Computed values

* In7P2As2Sb3 (space group #160): SCAN calculated band gap 0.00 eV
* W2SiC (space group Imm2): HISS calculated band gap 0.00 eV
* Pt3Au2 (space group #166), [11-20]–[0001] shear strain: +1.5%: HSE06 calculated band gap 0.00 eV
* VPtGa (space group F-43m), on the lattice of TaPtGa: B1WC calculated band gap 1.08 eV